{"compound": "alpha-Ta2C", "space_group": "P-3m1", "method": "SCAN+rVV10", "remark": "doubtful", "mean Fermi velocity [10⁵ m/s]": 4.496}